First-principles data

Within HSE06, TeS7Br2 (Pnma) is found to have a calculated band gap of 2.93 eV.

KBa4Np3O12 (Im-3m) was studied in HSE06, where its calculated band gap equals 3.15 eV.

monoclinic Ag5F8 (C2/m) was studied in HSE06, where its calculated band gap equals 0.00 eV.

Ba8Mg2In (Immm) was studied in r2SCAN, where its calculated band gap equals 0.00 eV.

Within r²SCAN+U+rVV10, hexagonal Br3MnRb (P6_3cm) is found to have a calculated band gap of 4.10 eV.

tetragonal Ca2Ir (I4/mcm) was studied in r2SCAN, where its calculated band gap equals 0.00 eV.

trigonal GeO6SiSn (P312) was studied in HSE06, where its calculated band gap equals 4.21 eV.

Within r2SCAN, monoclinic LaRuZn2 (P2_1/m) is found to have a calculated band gap of 0.00 eV.

Within HSE06, C18H14Cl2N2Pd (C2/c) is found to have a calculated band gap of 3.59 eV.

Within HSE06, orthorhombic AgF4H (Cmcm) is found to have a calculated band gap of 3.00 eV.

Within HSE06, monoclinic Cu5S7Sn2 (Cc) is found to have a calculated band gap of 0.00 eV. Experimentally, Cu5S7Sn2 (C2) has an optical gap of 1.45 eV (film, 298 K, slight Cu2-xS impurity, Tauc plot).

orthorhombic B2CeEu2N4 (Immm) was studied in HSE06, where its calculated band gap equals 0.00 eV.

monoclinic K3NpS6Zr2 (C2/m) was studied in HSE06, where its calculated band gap equals 0.00 eV.

Within r2SCAN, ScAlO3 (R-3) is found to have a calculated band gap of 5.04 eV.

Within r²SCAN+rVV10, Sr4P3 (I-43d) is found to have a calculated band gap of 0.00 eV.

Within r2SCAN, tetragonal Ni4Pd4Rh (I4/mmm) is found to have a calculated band gap of 0.00 eV.